DFT results

single gas-phase pair of neutral Li and S atoms, lowest state found, impact parameter b = 0, vs. Ecm
functional: scalar-relativistic CCSD(T)
remark: not checked against measurements
distance of closest approach at 1 eV: 1.442 Å
distance of closest approach at 3 eV: 1.341 Å
distance of closest approach at 10 eV: 1.133 Å
distance of closest approach at 30 eV: 0.849 Å
distance of closest approach at 100 eV: 0.585 Å
distance of closest approach at 300 eV: 0.3985 Å

amorphous oxide with a metal composition of In:Ga:Zn = 2:1:1, Ga atom (bonded to 4 O; to 5 O without the defect; 2.18 Å from the defect) at an O vacancy (charge +2; the missing O was bonded to 1 In, 2 Ga and 1 Zn; nearest metals Ga at 2.1 Å, Ga at 2.2 Å, In at 2.7 Å, Ga at 3.0 Å and Zn at 3.1 Å)
functional: LAK on r2SCAN geometries
remark: such values missed their lab check; a learned potential made the glass; includes a lasting rearrangement of the glass
⁷¹Ga NMR quadrupolar coupling parameter C_Q: 33.0 MHz

CaMgSi₂O₆ with an amorphous structure, reaction Ca-O + H2O → Ca-OH + H-O of one molecule with one Ca-O bond, minimum over the sampled bonds of this type
functional: r2SCAN+rVV10
remark: this method missed its lab check on reaction energies; a learned potential made the glass; the search is unsure in glasses with a metal
overall reaction energy from the free gas molecule and guest-free glass to the product (negative if downhill): -1.24 eV

unsupported 5-cation-layer HfO₂ (111) slab cleaved from the monoclinic P21/c phase, 2 × (O → NH) per face per cell, cell area 49 Å²
functional: r2SCAN+rVV10
remark: the same calculation in HSE06 missed its lab check; sensitive to the arrangement of H; the k-mesh can miss a band edge
depth of the bulk valence band maximum below the average of the two surface vacuum levels: 6.34 eV

rutile TiO2 (space group P42/mnm), interstitial Zn
functional: DD-RSH-CAM
shortest Zn–O bond length, q = +2: 1.87 Å
shortest Zn–O bond length, q = +1: 1.87 Å

InGaZnO₄ (amorphous, 6.9 surface OH per nm²), surface Zn atom (bonded to 3 O, and to O of the adsorbate; 0.9 Å below the adsorbate-free surface's top heavy atom) beside the adsorbed product of the step O-AlMeCl* + H2O → O-AlCl(OH)* + CH4 (earlier: AlMe2Cl monomer binds at O-H and loses Me as CH4), at a coverage of 0.86/nm²
functional: r2SCAN ΔSCF on r2SCAN+rVV10 geometries
remark: its lab check passed, but had no case like this; one small patch, and a learned potential made the glass; the surface is metastable, as it has a lower form; its calibration, in a metal, may not carry over; the product may have lower forms
Zn 2p3/2 binding energy (referenced to the vacuum level of the adsorbate-free surface, calibrated to one measured line): 1026.51 eV

clean (110) surface of RuAl, O atom (in C6H15O3Si; bonded to C and Si) of reacted Si(OEt)4 (split into C6H15O3Si (on Al and Ru) and C2H5O (on Al and Ru)), at a coverage of 1.00/nm²
functional: PBEsol ΔSCF on r2SCAN+rVV10 geometries
remark: its lab check passed, but had no case like this; other products may be lower; the hole is probably overscreened in this small cell
oxygen 1s electron binding energy below the Fermi level after calibration against a single experimental peak: 532.16 eV

one Zr-for-Si substitution 4.5 Å deep in CoSi₂(111) with Si termination
functional: rev-vdW-DF2
remark: this method missed its lab check on pure metals; the thin clean slab is slightly more stable with its upper planes slid
ΔE_sub (Zr from Zr(s), Si to Si(s)): 0.43 eV
E_segr from a like site at 6.1 Å depth to this site (negative if exothermic): -0.02 eV

pristine MgO(100) after adsorption of 8.5 HCl/nm², 1.41 nm² supercell
functional: r2SCAN+rVV10
remark: a rebuilt layer, which a real surface needn't reach
pre-modification mean Bader charge of surface O that becomes bonded to 1 added H: -1.74 e
final-state mean Bader charge of surface oxygen bonded to 1 added H: -1.49 e
average backbond length to Mg before the modification for surface O bound to 1 of the added H (intact backbonds only): 2.104 Å
mean interatomic distance along intact O–Mg back bonds in the modified surface, for surface O binding 1 added H: 2.108 Å

H-precovered 4H-SiC(000-1) surface with bilayer steps, bare only where the reaction needs open sites, reaction Si2H6(g) → SiH3* + SiH3* (dissociative adsorption; SiH3 goes to the C atom and SiH3 to the Si atom) at an atom of a step's edge and a top atom bonded to it (bare Si and bare C), 2.62 nm² supercell
functional: transition-state theory on ωB97M-V//r2SCAN+rVV10
remark: r2SCAN+rVV10 missed its lab check on barriers
common logarithm of the barrier-crossing frequency per free site, in s⁻¹, from the gas at 1 Torr and 1100 °C: 3.2
common logarithm of the barrier-crossing frequency per free site, in s⁻¹, from the gas at 1 Torr and 1350 °C: 2.9
common logarithm of the barrier-crossing frequency per free site, in s⁻¹, from the gas at 1 Torr and 1600 °C: 2.8

clean (110) surface of tungsten, reaction Mo(CO)6 → Mo(CO)5* + CO* at a full inhibitor layer of thiophene (bound by thiophene → C4H4S*; 2.7 per nm²), 1.48 nm² slab cell, gas phase at 10 Pa
functional: transition-state theory on rev-vdW-DF2//r2SCAN+rVV10
remark: not checked against measurements; from a constrained structure, not a true saddle; other bonds change too; the top may be a constrained point on the way into the layer; with estimated vibrations
log10 of the net rate per site in s⁻¹ at 150 °C, ignoring competing reactions: -6.7
log10 of the net rate per site in s⁻¹ at 250 °C, ignoring competing reactions: -5.9
log10 of the net rate per site in s⁻¹ at 350 °C, ignoring competing reactions: -5.3

gas-phase reaction PdMe2(cod) → PdMe(cod) + Me, cod: 1,5-cyclooctadiene
functional: CCSD(T)//PBE0-D3(BJ)
remark: not checked against measurements
bond dissociation enthalpy (BDE) at 298 K: 249.7 kJ/mol

gas-phase reaction CH2CHNH2 → CH2CH + NH2
functional: r2SCAN-D4//PBE0-D3(BJ)
remark: not checked against measurements
ΔH_rxn at 298 K: 405.4 kJ/mol

β-Si3N4 (space group P63/m), interstitial Ag, net spin 0 μB at charge -1 and 1 μB at charge -2
functional: DFT (r2SCAN)
remark: one charge is never the lowest (negative U); one vibration describes it poorly; such barriers missed their lab check, and real ones can be far lower
classical thermal barrier for electron capture from the 1D configuration-coordinate model, starting charge state -1: 0.65 eV

B-Ta2O5 (space group C2/c), Zn on Ta's site, in the growth that favours it most, with chemical potentials relative to the elements of -2.42 eV for Zn and -8.07 eV for Ta
functional: r2SCAN with HSE06 band edges
remark: not converged with the cell's size; a lower state may be missing; not checked against measurements
defect formation energy at the valence band maximum (q = +3): 1.54 eV

gas-phase abstraction Ru(EtCp)(dmpd) + H → Ru(cyclo[C(CH2CH2)CHCHCHCH])(dmpd) + H2, dmpd: 2,4-dimethylpentadienyl
functional: PBE0-D3(BJ)//ωB97X-D3(BJ)
remark: the same calculation in ωB97M-V missed its lab check on transition metals' reaction enthalpies
heat of reaction ΔH at 298 K: 46.3 kJ/mol

gaseous RhF(NH2), name: amidofluororhodium
functional: binary-encounter-Bethe (BEB) theory on Hartree-Fock orbitals with an ωB97M-V threshold
remark: not checked against measurements; its ionization threshold is unsure; Hartree-Fock's electronic state may differ from DFT's; a ground state's spin is unsure
peak total electron-impact ionisation cross-section: 8.10 Å²
electron energy at the peak of the ionisation cross section: 92 eV

a 4-layer stack of WS2 in AbA BcB AbA BcB stacking, sites lettered from the bottom, anions in capitals, doped by two symmetric gates, carriers at 300 K, atoms held fixed
functional: DFT (LDA)
remark: not checked against measurements; rough if the carriers fill a light pocket
Fermi-level offset EF − Ev at a p-type sheet carrier concentration of 3×10¹³ cm⁻²: -105 meV
Fermi-level offset EF − Ev at a p-type sheet carrier concentration of 1×10¹³ cm⁻²: -27 meV
Fermi-level offset EF − Ev at a p-type sheet carrier concentration of 0.3×10¹³ cm⁻²: 17 meV
Fermi level (CBM set to zero) when doped with 0.3×10¹³ electrons per square centimetre: -71 meV
Fermi level (CBM set to zero) when doped with 1×10¹³ electrons per square centimetre: -37 meV
Fermi level (CBM set to zero) when doped with 3×10¹³ electrons per square centimetre: -3 meV

second transition state in the aqueous cleavage of the Si-N bond of Si(NH2)2F-NHSiH3 (a cluster model of silicon nitride) by F⁻, 6 further explicit waters, etchant at 1 mol/L, associative path; at this point: 2 H transfers
functional: B3LYP-D4/C-PCM
Si–N distance to the leaving group: 1.769 Å
imaginary frequency magnitude: 634 1/cm

CH₂NC(CH₃)NC adsorbed on the Ir(111) surface
functional: RPBE//rev-vdW-DF2
remark: the same calculation in rev-vdW-DF2 missed its lab check
formation energy taking CH₄(g), NH₃(g) and H₂(g) as reference states: 5.93 eV

H interstitial in 1:3:6 (In:Ga:Zn) amorphous In-Ga-Zn oxide
functional: DD-PBE0
remark: a learned potential made the glass; leaves out levels buried in the valence band
σ(occupied KS H level) over sites, q = -1: 0.19 eV

t-phase (P42/nmc) ZrO₂ with Ca dopants on 3.12% of cation sites and both compensating (1.56%) and uncompensated (1.56%) vacancies on the O sublattice, stress-free, Zr₃₁CaO₆₂ SQS supercell, one configuration
functional: DFT (LDA)
remark: the same calculation in r2SCAN+rVV10 missed its lab check
energy referenced to the polar Pca21 structure: -6.4 meV per formula unit

SrZn₅ (space group P6/mmm, no. 191), structure optimized with r2SCAN
functional: LAK
ρλ along the a axis at constant λ: 13.3 ×10⁻¹⁶ Ω m²
resistivity–mean free path product for transport along c, constant-λ approximation: 11.3 ×10⁻¹⁶ Ω m²
resistivity × mean free path (constant MFP, based on direction-averaged conductivity): 12.6 ×10⁻¹⁶ Ω m²

vulcanite CuTe (space group Pmmn), r2SCAN structure, axes a < b < c
functional: LAK + Boltzmann transport with a constant mean free path
remark: the same calculation in r2SCAN missed its lab check; without dispersion, so weakly bound layers or chains may lie too far apart; the lattice has imaginary phonons at 295 K in one or more functionals; so anisotropic that a polycrystal's value can lie far from the mean; numerically unsure, as it hardly conducts in one direction
apparent Hall density at T = 295 K based on the magnitude of the average RH: 7.46 ×10²² cm⁻³

clean (0001) surface of ruthenium, bis(ethylcyclopentadienyl)ruthenium adsorbed on a full inhibitor layer of butylphosphonic acid (bound by BuPO3H2 → PC4H10O3* + ½ H2; 5.7 per nm²), surface cell area 1.57 nm²
functional: optB88-vdW//r2SCAN+rVV10
remark: not checked against measurements; the reference layer relaxed to a lower form
energy of molecular adsorption, with negative values meaning bound: -0.89 eV

additional H2O unit in noncrystalline Ga₂O₃ (present as the molecule or as two hydroxyl species), at a site beside a void where it rests at charge 0 as two hydroxyls, with O bonded to Ga at 1.90 Å, Ga at 1.97 Å, and O bonded to Ga at 1.91 Å, Ga at 2.02 Å, Fermi level at the conduction band minimum, against water vapour
functional: HISS
remark: a learned potential made the glass; not checked against measurements, and a related check on crystals missed; without dispersion; one site in one model
E^f (q = 0): -0.71 eV

neutral complex [NbO(H₃SiO₄)(OH)₂(H₂O)₂] in water, distorted octahedral, singlet, ligand bound by 1 O, protonated at O ×3; ligand, in any protonation state: silicate
functional: B3LYP-D4/C-PCM with no outer waters
Nb–O(ligand) bond length: 2.007 Å
niobium–oxo bond distance: 1.735 Å
shortest Nb–O(hydroxo) bond distance: 1.944 Å
maximum Nb–OH bond distance: 1.966 Å
distance from Nb to the nearest coordinated water oxygen: 2.292 Å
largest Nb–Ow bond distance: 2.448 Å

amorphous Ga-Zn oxide (Ga:Zn = 5:1), O vacancy holding one H (charge 0; as H on metal; the missing O was bonded to 2 Ga and 1 Zn; nearest metals Ga at 1.9 Å, Ga at 2.0 Å, Zn at 2.3 Å, Ga at 3.2 Å and Ga at 3.3 Å)
functional: DFT (r2SCAN)
remark: not checked against measurements; a learned potential made the glass; it may ionize in a larger cell; this form is never the stable one in HSE06
standard deviation of the complete electron paramagnetic resonance line shape from hyperfine coupling to indium, gallium and hydrogen nuclei: 191.3 mT
standard deviation σ of the entire In, Ga and H hyperfine pattern in ESR after removing the nucleus with the largest contribution: 3.2 mT
spin participation ratio (as a fraction of a cell of about 170 atoms): 0.018

SiH₃SiHSiH₃* on Si-terminated C54-TiSi₂(111) precovered with 8.8 Si*/nm², supercell area of 1.36 nm²
functional: r2SCAN+rVV10//rev-vdW-DF2
remark: the same calculation in rev-vdW-DF2 missed its lab check on clean surfaces
formation energy relative to SiH₄(g) and H₂(g): -0.86 eV
E_ads − E_ads(clean surface), positive if weaker: -0.19 eV

silicon, Hᵢ-Zn_Si complex, charge -1, atom: Zn with 1 H at 1.72 Å and 3 Si at 2.31 to 2.34 Å, part of the defect
functional: r2SCAN ΔSCF
remark: such values missed their lab check, which had only other elements; one k-point can split like atoms by about 0.3 eV
Zn 2p BE shift referenced to the zinc-on-silicon defect with charge -2: 0.77 eV
initial-state Zn 2p binding-energy shift with respect to the Zn_Si defect with charge -2: 0.51 eV
final-state contribution to the Zn 2p core-level shift relative to Zn on the Si site in charge state -2: 0.26 eV

electron-impact fragmentation of ZrHF gas into the cation ZrF⁺ and the atomic anion H⁻
functional: CCSD(T)//ωB97X-D3(BJ)
remark: not checked against measurements
thermodynamic energy threshold E_thr at 0 K: 8.97 eV

electron-impact fragmentation of Re(OH)₂ gas into the positive ion Re(OH)⁺ and the negative ion OH⁻
functional: ωB97M-V//ωB97X-D3(BJ)
remark: not checked against measurements; includes a large, rough spin-orbit shift; a ground state's spin is unsure
thermodynamic energy threshold E_thr at 0 K: 10.80 eV